Simulation summary

According to r2SCAN+rVV10, francium rubidium copper telluride (FrRbCu$_{2}$Te$_{2}$) (space group Cm) has a mean electron mass of 0.24 m_e. According to r²SCAN, a neutral C vacancy (next to 3 Mo and 3 Nb) in ordered Ta$_{0.5}$Nb$_{0.5}$MoC (space group P3m1) (pure-element reservoirs, 24-atom supercell) has a defect formation energy of 2.5 eV. At the r2SCAN+D4 level, F at the O position (4-fold site) in rubidium lithium thorium oxide (Rb$_{2}$Li$_{2}$ThO$_{4}$) (space group C2/m) (1-in-16 replacement) shows a calculated widest gap near the Fermi level of 3.610 eV and a calculated gap between filled and empty levels of 0.000 eV. According to PBEsol, TiAu$_{8}$ intermetallic (space group I4/mmm) has a volume of 17 Å³/atom. According to PBEsol, GeSnSiC3 (space group P1) has a volume of 13 Å³/atom. According to EAM (force field), Fe6CoNi3 (space group P4mm) has an elastic constant C44 of 96.89 GPa and a Poisson's ratio (Hill average) of 0.348. According to r2SCAN+D3(BJ), Ag$_{2}$SiTe$_{3}$ (space group Cm) has a volume of 30 Å³/atom. According to HSE06, a (311) slab of L12 Fe$_{3}$Ge (film 4.3 angstroms in thickness) (remark: doubtful: it includes the strain energy of another functional's geometry) has a surface energy of 1.7 J/m2.